Computed values

When an ordered monolayer of the thiol C11H24S (R-SH → RS* + ½ H2, R = undecyl) on clean ruthenium (0001) surface (grafting density 5.29 molecules/nm², 1 per simulation cell) is calculated with rev-vdW-DF2 (remark: this kind of calculation missed its lab check; such tilts were far too large), the tilt of the tails from the surface normal is 3 degrees.

We ran rev-vdW-DF2 on an ordered monolayer of the alcohol C4H10O (R-OH → RO* + ½ H2, R = butyl) on clean copper (111) surface (grafting density 3.64 molecules/nm², 1 per simulation cell) (remark: this kind of calculation missed its lab check; such tilts were far too large) and found that its tilt of the tails from the surface normal is 51 degrees.

We ran rev-vdW-DF2 on an ordered monolayer of the phosphonic acid C10H6F17O3P (R-PO(OH)2 → RPO3H* + ½ H2, R = 1H,1H,2H,2H-perfluorodecyl) on clean gold (111) surface (grafting density 2.75 molecules/nm², 1 per simulation cell) (remark: this kind of calculation missed its lab check; such tilts were far too large; without the herringbone reconstruction) and found that its tilt of the tails from the surface normal is 49 degrees.

When an ordered monolayer of the phosphonic acid C8H19O3P (R-PO(OH)2 → RPO3H* + ½ H2, R = octyl) on clean tungsten (110) surface (grafting density 3.54 molecules/nm², 1 per simulation cell) is calculated with rev-vdW-DF2 (remark: this kind of calculation missed its lab check; such tilts were far too large), the tilt of the tails from the surface normal is 51 degrees.

When an ordered monolayer of the thiol C4H10S (R-SH → RS* + H*, R = butyl, H* on a surface anion) on bare rutile TiO2(110) (grafting density 2.61 molecules/nm², 1 per simulation cell) is calculated with rev-vdW-DF2 (remark: this kind of calculation missed its lab check; sensitive to the slab's thickness; such tilts were far too large), the tilt of the tails from the surface normal is 61 degrees.

When an ordered monolayer of the thiol C18H38S (R-SH → RS* + H*, R = octadecyl, H* on a surface anion) on bare wurtzite ZnO(10-10) (2.98 molecules per nm², 1 per cell) is calculated with rev-vdW-DF2 (remark: this kind of calculation missed its lab check; such tilts were far too large), the tilt of the tails from the surface normal is 60 degrees.

We ran rev-vdW-DF2 on an ordered monolayer of the carboxylic acid C7H6O2 (R-COOH → RCOO* + H*, R = phenyl, H* on a surface anion) on clean α-Al2O3(0001) surface (grafting density 2.56 molecules/nm², 1 per simulation cell) (remark: this kind of calculation missed its lab check; such tilts were far too large) and found that its tilt of the tails from the surface normal is 82 degrees.

When an ordered monolayer of the carboxylic acid C11H5F17O2 (R-COOH → RCOO* + H*, R = 1H,1H,2H,2H-perfluorodecyl, H* on a surface anion) on unmodified WO3(001) in the monoclinic phase (grafting density 1.84 molecules/nm², 1 per simulation cell) is calculated with rev-vdW-DF2 (remark: this kind of calculation missed its lab check; such tilts were far too large; protons moved, so the layer isn't quite the equation's product), the tilt of the tails from the surface normal is 63 degrees.

We ran rev-vdW-DF2 on an ordered monolayer of the thiol C10H5F17S (R-SH → RS* + H*, R = 1H,1H,2H,2H-perfluorodecyl, H* on a surface anion) on clean Cu2O(111) (grafting density 3.23 molecules/nm², 1 per simulation cell) (remark: this kind of calculation missed its lab check; such tilts were far too large; a non-stoichiometric surface may be more stable; includes a rearrangement of the surface) and found that its tilt of the tails from the surface normal is 39 degrees.

When an ordered monolayer of the amine C6H7N (R-NH2 → RNH2*, R = phenyl) on clean molybdenum (110) surface (grafting density 3.58 molecules/nm², 1 per simulation cell) is calculated with rev-vdW-DF2 (remark: this kind of calculation missed its lab check; such tilts were far too large), the tilt of the tails from the surface normal is 63 degrees.

We ran rev-vdW-DF2 on an ordered monolayer of the aminosilane C22H49NSi (O-H* + R-SiMe2(NMe2) → O-SiMe2R* + HNMe2, R = octadecyl) on 4H-SiC(0001), with one OH on each top Si atom (2.44 molecules per nm², 1 per cell) (remark: this kind of calculation missed its lab check; on the hexagonally stacked one of this polytype's two terraces; such tilts were far too large) and found that its tilt of the tails from the surface normal is 63 degrees.

We ran rev-vdW-DF2 on an ordered monolayer of the thiol C6H5F9S (R-SH → RS* + ½ H2, R = 1H,1H,2H,2H-perfluorohexyl) on bare Ag(111) (3.47 molecules per nm², 1 per cell) (remark: this kind of calculation missed its lab check; without the metal adatoms that real thiolates bind; such tilts were far too large) and found that its tilt of the tails from the surface normal is 39 degrees.

We ran rev-vdW-DF2 on an ordered monolayer of the alcohol C8H18O (R-OH → RO* + ½ H2, R = octyl) on clean cobalt (0001) surface (grafting density 3.81 molecules/nm², 1 per simulation cell) (remark: this kind of calculation missed its lab check; such tilts were far too large) and found that its tilt of the tails from the surface normal is 46 degrees.

We ran rev-vdW-DF2 on an ordered monolayer of the thiol C11H24OS (R-SH → RS* + ½ H2, R = 11-hydroxyundecyl) on clean TiN(100) (grafting density 3.74 molecules/nm², 1 per simulation cell) (remark: this kind of calculation missed its lab check; such tilts were far too large) and found that its tilt of the tails from the surface normal is 54 degrees.

We ran rev-vdW-DF2 on an ordered monolayer of the alcohol C10H5F17O (R-OH → RO* + H*, R = 1H,1H,2H,2H-perfluorodecyl, H* on a surface anion) on unmodified HfO2(-111) in the monoclinic phase (grafting density 2.29 molecules/nm², 1 per simulation cell) (remark: this kind of calculation missed its lab check; such tilts were far too large) and found that its tilt of the tails from the surface normal is 54 degrees.

We ran rev-vdW-DF2 on an ordered monolayer of the carboxylic acid C5H10O2 (R-COOH → RCOO* + H*, R = butyl, H* on a surface anion) on bare monoclinic ZrO2(-111) (2.25 molecules per nm², 1 per cell) (remark: this kind of calculation missed its lab check; such tilts were far too large) and found that its tilt of the tails from the surface normal is 95 degrees.

When an ordered monolayer of the alkene C10H20 (Ge-H* + R-CH=CH2 → Ge-CH2CH2R*, R = octyl) on Ge(100)-(2×1):H with one H per dimer Ge (grafting density 3.13 molecules/nm², 1 per simulation cell) is calculated with rev-vdW-DF2 (remark: this kind of calculation missed its lab check; such tilts were far too large), the tilt of the tails from the surface normal is 59 degrees.

When an ordered monolayer of the carboxylic acid C5H10O2 (R-COOH → RCOO* + ½ H2, R = butyl) on clean tantalum (110) surface (grafting density 4.35 molecules/nm², 1 per simulation cell) is calculated with rev-vdW-DF2 (remark: this kind of calculation missed its lab check; such tilts were far too large; a carboxylate has bent over, and binds through its carbon too), the tilt of the tails from the surface normal is 46 degrees.